Simulation summary

C₃O₈Sn (#5) by BLYP -> calculated minimum vertical band gap 2.959 eV
delta-tungsten mononitride (#187) by PBEsol -> formation energy -0.3 eV per atom; vs lab value: formation enthalpy = -24.5 kJ/mol (δ, WC-type, 298 K)
ordered ZnS₀.₅Se₀.₅ (#160) by PET-OMAD-S (machine-learned potential) -> V/N 21 Å³/atom
Cd₂MgMnS₄ (#6) by PBEsol -> compression modulus 61 GPa